DFT results

Compound & Space group & Case & Functional & Result \\
\hline
ordered Zr1.75Ti0.25Co & P1 & middle pair & DFT-PBEsol & mean density of states in a window of roughly ±0.4 eV centred on EF 1.195 states/eV per atom; defect pairing energy (negative when pairing is favourable) -0.035 eV \\
Ga3Al5P4As4 & R3m & neutral Al antisite on the Ga site (AlGa) (next to 1 As and 3 P), 48-atom cell, from the pure elements & DFT-PBEsol & formation enthalpy -0.33 eV \\